Formula; Symmetry; Case; Functional; Mean atomic volume [A^3/atom]
K3Ag3SbAs; R3m; at p = 1.5 GPa; rVV10; 28
SrPdFeBi2; F222; -; DFT-PBEsol; 25
Zr2SbP; P63/mmc; -; DFT-PBEsol; 21
MgHf2N; R3m; -; DFT-PBEsol; 17
Sr3MoO6; P21/c; -; PET-MAD-S 1.6 (machine-learned potential); 15
Th2NAsO; Cm; -; DFT (r2SCAN); 20
ZrSn; Cmcm; -; PET-OMat-S (machine-learned potential); 23
SrSn3Ti4O12; Amm2; -; MACE-MPA-0+D3(BJ) (machine-learned potential); 14
Pb3Zn2STe4; R3m; at p = 3 GPa; optPBE-vdW; 28
Zr2CoSi2; C2/m; +1.5% uniaxial strain parallel to [001]; DFT (r2SCAN); 16
InAl5Sb6; Pm; -1% biaxial strain in the (001) plane; DFT-PBEsol; 30
LaYCo2CSi2; Cm; -; DFT (r2SCAN); 16